{"compound": "monoclinic Hg6Mg2SeSTe6", "space_group": "Pm", "method": "SG4", "energy of mixing ΔE_mix (reference states: MgHg3SeTe3 and MgHg3STe3, both in space group R3m) [meV per atom]": -1.048}